First-principles data

In3GaN4 [P-43m]
functional: r²SCAN
average volume per atom: 14.4 Å³ per atom

ordered Sb2S1.5Te1.5 [C2/m]
functional: GGA-PBE
remark: doubtful: the gap is so narrow that the bands may be inverted
CBM effective mass: 0.14 m₀

As2Se3, freestanding sheet
functional: RPBE
electron affinity: 3.24 eV

FeCo2Ni3 [C2/m]
functional: GGA-PBEsol
formation energy from the elements: 0.00 eV per atom

MnFe2Co [Imm2], (010) facet, 4.0 Å slab
functional: r²SCAN
calculated band gap: 0.00 eV

hexagonal WC, (11-20) facet, 8.8 Å slab
functional: GGA-PBE
average nearest-neighbor distance: 2.137 Å
film thickness t from the outermost nuclear positions: 7.096 Å
shortest nearest-neighbor distance: 2.044 Å

BaCd2Sb2 [P-3m1], (10-11) facet, 11.0 Å slab
functional: GGA-PBEsol
average nearest-neighbor distance: 2.930 Å
film thickness t from the outermost nuclear positions: 7.956 Å
shortest nearest-neighbor distance: 2.752 Å

WTeMoO9 [P3m1]
functional: GGA-PBE
formation energy from the elements: -1.58 eV per atom